With r²SCAN, we obtain for zinc-blende CdSe (F-43m, No. 216) (+3% strain along the [110] axis, no transverse cell relaxation) an elastic strain energy of 6.085 meV atom⁻¹ and a uniaxial stress (+ tensile, − compressive) of 2.210 GPa.
Calculations on Nb3W4Mo (P4/mmm, No. 123) with MGGAC yield a theoretical band gap of 0.00 eV.
With r²SCAN+SOC, we obtain for Au2Pd2In (C2/m, No. 12) a volume per atom of 16.8 Å3/atom.
Calculations on Si (C2/m) (+3% biaxial strain in the (001) plane) with r²SCAN yield an elastic strain energy of 19.39 meV atom⁻¹ and a ⟨σ∥⟩ (tension positive) of 4.791 GPa.
Calculations on SrMg4Sc (F-43m, No. 216) with r²SCAN+D3(BJ) yield a mean density of states in a window of roughly ±0.2 eV centred on EF of 0.725 states/eV per atom.
With r²SCAN+rVV10, we obtain for TlNbOBr4 (C2, No. 5) (remark: without LO-TO splitting) a highest-frequency Γ mode without LO–TO splitting of 695 1/cm.
With r²SCAN, we obtain for In4P3N (P-43m, No. 215) a mean density of states in a window of roughly ±0.4 eV centred on EF of 0.099 states/eV per atom, a highest zone-center phonon frequency of the computed cell of 431.9 1/cm and an InP–InN mixing energy (F-43m endmembers as reference) of 104.7 meV atom⁻¹.
Calculations on Ba2AlTaO6 (P4/mmm, No. 123) with r²SCAN yield a theoretical lowest direct bandgap of 1.698 eV.
Calculations on IrAg7 (Fm-3m, No. 225) (biaxial ε∥ = +1.5%, (001) plane) with CHGNet 0.3.0 (machine-learned potential) yield a minimum optical phonon frequency ω_min at the Γ point (imaginary modes negative) of 52.69 1/cm.
With PBEsol, we obtain for Y2InSi (Amm2) a volume per atom of 24.2 Å3/atom.
Calculations on Ag2ScGaSSe3 (P1) with r²SCAN+D3(BJ)-ATM+SOC yield a heat of formation of -0.86 eV/atom.
Calculations on Zr8SiGe3 (P422) with r²SCAN yield a volume per atom of 19.9 Å3/atom.